At the r2SCAN+rVV10 level, C<sub>24</sub>H<sub>26</sub>Cl<sub>2</sub>N<sub>4</sub>O<sub>12</sub> [P2/c] shows a C 2p orbital occupancy per atom of 2.5, an occupied C 2p band center relative to the valence band maximum of -5.14 eV, a H 1s orbital occupancy per atom of 0.5, an occupied H 1s band center relative to the valence band maximum of -6.36 eV, an O 2p orbital occupancy per atom of 4.8 and an occupied O 2p band center relative to the valence band maximum of -3.11 eV. At the DFT (r2SCAN) level, TlTe<sub>2</sub>O<sub>6</sub> [Fd-3m] shows a Tl 6s orbital occupancy per atom of 2.0, a barycentre of the filled part of the Tl 6s band referenced to the Fermi energy of -5.33 eV, a Tl 6p orbital occupancy per atom of 0.4, a barycentre of the filled part of the Tl 6p band referenced to the Fermi energy of -4.97 eV, a Te 5s orbital occupancy per atom of 0.9 and a barycentre of the filled part of the Te 5s band referenced to the Fermi energy of -11.03 eV. According to DFT (r2SCAN), Ta<sub>6</sub>Mo<sub>5</sub>Si [Immm] has a Ta 5d orbital occupancy per atom of 3.9, a barycentre of the filled part of the Ta 5d band referenced to the Fermi energy of -2.30 eV, a Mo 4d orbital occupancy per atom of 5.3, a barycentre of the filled part of the Mo 4d band referenced to the Fermi energy of -2.16 eV, a Si 3p orbital occupancy per atom of 2.9 and a barycentre of the filled part of the Si 3p band referenced to the Fermi energy of -3.94 eV. According to DFT (r2SCAN), SrLaIn2 [P4/mmm] has a La 5d orbital occupancy per atom of 2.2, a barycentre of the filled part of the La 5d band referenced to the Fermi energy of -1.78 eV, a La 4f orbital occupancy per atom of 0.1, a barycentre of the filled part of the La 4f band referenced to the Fermi energy of -0.83 eV, an In 5s orbital occupancy per atom of 1.4 and a barycentre of the filled part of the In 5s band referenced to the Fermi energy of -5.27 eV. At the r2SCAN+U level, FeAlW2O8 [P-1] shows a Fe 3d orbital occupancy per atom of 5.7, an occupied Fe 3d band center relative to the valence band maximum of -6.65 eV, an Al 3p orbital occupancy per atom of 0.6, an occupied Al 3p band center relative to the valence band maximum of -6.16 eV, a W 5d orbital occupancy per atom of 3.2 and an occupied W 5d band center relative to the valence band maximum of -5.08 eV. At the r2SCAN+rVV10 level, C<sub>8</sub>H<sub>20</sub>N<sub>6</sub>S<sub>2</sub> [Cc] shows a S 3p orbital occupancy per atom of 4.5 and an occupied S 3p band center relative to the valence band maximum of -1.64 eV. At the DFT (r2SCAN) level, sillenite Bi<sub>12</sub>SiO<sub>20</sub> shows an O 2p orbital occupancy per atom of 5.0 and an occupied O 2p band center relative to the valence band maximum of -2.32 eV. At the DFT (r2SCAN) level, Sc<sub>5</sub>Rh<sub>4</sub>Pd [P4/mmm] shows a Sc 3d orbital occupancy per atom of 1.8, a barycentre of the filled part of the Sc 3d band referenced to the Fermi energy of -2.74 eV, a Rh 4d orbital occupancy per atom of 8.4, a barycentre of the filled part of the Rh 4d band referenced to the Fermi energy of -2.99 eV, a Pd 4d orbital occupancy per atom of 9.3 and a barycentre of the filled part of the Pd 4d band referenced to the Fermi energy of -3.83 eV. According to DFT (r2SCAN), Y<sub>2</sub>Ni<sub>4</sub>GeSb<sub>3</sub> [P-4m2] has an Y 4d orbital occupancy per atom of 2.2, a barycentre of the filled part of the Y 4d band referenced to the Fermi energy of -2.78 eV, a Ni 3d orbital occupancy per atom of 9.0, a barycentre of the filled part of the Ni 3d band referenced to the Fermi energy of -2.12 eV, a Ge 4s orbital occupancy per atom of 1.5 and a barycentre of the filled part of the Ge 4s band referenced to the Fermi energy of -8.89 eV. At the r2SCAN+rVV10 level, Nb<sub>3</sub>SeI<sub>6</sub>Br [P3m1] shows a Br 4p orbital occupancy per atom of 5.4 and an occupied Br 4p band center relative to the valence band maximum of -3.33 eV. At the DFT (r2SCAN) level, Zr<sub>2</sub>FeSi<sub>2</sub> [Immm] shows a Zr 4d orbital occupancy per atom of 3.2, a barycentre of the filled part of the Zr 4d band referenced to the Fermi energy of -2.03 eV, a Fe 3d orbital occupancy per atom of 6.8, a barycentre of the filled part of the Fe 3d band referenced to the Fermi energy of -2.45 eV, a Si 3p orbital occupancy per atom of 3.0 and a barycentre of the filled part of the Si 3p band referenced to the Fermi energy of -3.42 eV. According to DFT (r2SCAN), hexagonal TbInO<sub>3</sub> [P6<sub>3</sub>cm] has a Tb 5d orbital occupancy per atom of 1.2, an occupied Tb 5d band center relative to the valence band maximum of -2.06 eV, an In 5s orbital occupancy per atom of 0.6, an occupied In 5s band center relative to the valence band maximum of -4.64 eV, an In 5p orbital occupancy per atom of 0.7 and an occupied In 5p band center relative to the valence band maximum of -2.80 eV. According to r2SCAN+rVV10, Ac<sub>2</sub>CdN<sub>2</sub>Br<sub>2</sub> [C2/m] has a N 2p orbital occupancy per atom of 4.0, an occupied N 2p band center relative to the valence band maximum of -0.88 eV, a Br 4p orbital occupancy per atom of 5.4 and an occupied Br 4p band center relative to the valence band maximum of -3.10 eV. At the DFT (r2SCAN) level, tetragonal Rh₂PrGe₂ [I4/mmm, no. 139] shows a Pr 5d orbital occupancy per atom of 2.2, a barycentre of the filled part of the Pr 5d band referenced to the Fermi energy of -2.75 eV, a Rh 4d orbital occupancy per atom of 8.3, a barycentre of the filled part of the Rh 4d band referenced to the Fermi energy of -3.08 eV, a Ge 4s orbital occupancy per atom of 1.3 and a barycentre of the filled part of the Ge 4s band referenced to the Fermi energy of -9.51 eV. According to r2SCAN+rVV10, C<sub>10</sub>H<sub>10</sub>Cl<sub>4</sub>N<sub>4</sub>Zn [C2/c] has a H 1s orbital occupancy per atom of 0.6, an occupied H 1s band center relative to the valence band maximum of -6.37 eV, a Cl 3p orbital occupancy per atom of 5.4 and an occupied Cl 3p band center relative to the valence band maximum of -2.19 eV. According to DFT (r2SCAN), Sc4C2SbS [P-6m2] has a Sc 3d orbital occupancy per atom of 1.7, a barycentre of the filled part of the Sc 3d band referenced to the Fermi energy of -2.85 eV, a C 2p orbital occupancy per atom of 3.5, a barycentre of the filled part of the C 2p band referenced to the Fermi energy of -2.11 eV, a Sb 5s orbital occupancy per atom of 1.7 and a barycentre of the filled part of the Sb 5s band referenced to the Fermi energy of -9.62 eV. According to r2SCAN+rVV10, V(CN2)F [Cmcm] has a V 3d orbital occupancy per atom of 3.2, an occupied V 3d band center relative to the valence band maximum of -2.60 eV, a C 2p orbital occupancy per atom of 1.8, an occupied C 2p band center relative to the valence band maximum of -6.15 eV, a N 2p orbital occupancy per atom of 3.9 and an occupied N 2p band center relative to the valence band maximum of -5.10 eV. At the DFT (r2SCAN) level, NbNiIrAl [I-4m2] shows an Al 3p orbital occupancy per atom of 2.4 and a barycentre of the filled part of the Al 3p band referenced to the Fermi energy of -4.03 eV. At the r2SCAN+U level, II-Ni<sub>4</sub>Nb<sub>2</sub>O<sub>9</sub> shows a Ni 3d orbital occupancy per atom of 8.2, an occupied Ni 3d band center relative to the valence band maximum of -2.81 eV, a Nb 4d orbital occupancy per atom of 2.5, an occupied Nb 4d band center relative to the valence band maximum of -4.32 eV, an O 2p orbital occupancy per atom of 5.0 and an occupied O 2p band center relative to the valence band maximum of -3.22 eV. According to DFT (r2SCAN), EuCu<sub>5</sub>In [R-3m] has a Eu 5d orbital occupancy per atom of 2.2, a barycentre of the filled part of the Eu 5d band referenced to the Fermi energy of -3.20 eV, a Eu 4f orbital occupancy per atom of 6.8, a barycentre of the filled part of the Eu 4f band referenced to the Fermi energy of -0.42 eV, a Cu 3d orbital occupancy per atom of 9.8 and a barycentre of the filled part of the Cu 3d band referenced to the Fermi energy of -3.08 eV. At the r2SCAN+U level, Mg<sub>2</sub>V<sub>4</sub>O<sub>9</sub> [C2/c] shows a V 3d orbital occupancy per atom of 3.0, a barycentre of the filled part of the V 3d band referenced to the Fermi energy of -3.47 eV, an O 2p orbital occupancy per atom of 5.1 and a barycentre of the filled part of the O 2p band referenced to the Fermi energy of -4.66 eV. According to DFT (r2SCAN), K<sub>10</sub>SrSn<sub>12</sub> [I-43m] has a K 3p orbital occupancy per atom of 6.0, an occupied K 3p band center relative to the valence band maximum of -14.72 eV, a Sn 5s orbital occupancy per atom of 1.6, an occupied Sn 5s band center relative to the valence band maximum of -6.14 eV, a Sn 5p orbital occupancy per atom of 3.0 and an occupied Sn 5p band center relative to the valence band maximum of -1.12 eV. According to DFT (r2SCAN), Ti<sub>2</sub>MoB<sub>2</sub> [P4/mbm] has a Ti 3d orbital occupancy per atom of 2.8, a barycentre of the filled part of the Ti 3d band referenced to the Fermi energy of -1.80 eV, a Mo 4d orbital occupancy per atom of 5.2, a barycentre of the filled part of the Mo 4d band referenced to the Fermi energy of -1.92 eV, a B 2p orbital occupancy per atom of 2.6 and a barycentre of the filled part of the B 2p band referenced to the Fermi energy of -2.84 eV. According to r2SCAN+U+rVV10, CsCuCl<sub>2</sub>F [I4/mmm] has a Cs 5p orbital occupancy per atom of 6.0, an occupied Cs 5p band center relative to the valence band maximum of -6.46 eV, a Cu 3d orbital occupancy per atom of 9.3, an occupied Cu 3d band center relative to the valence band maximum of -4.03 eV, a Cl 3p orbital occupancy per atom of 5.6 and an occupied Cl 3p band center relative to the valence band maximum of -2.32 eV.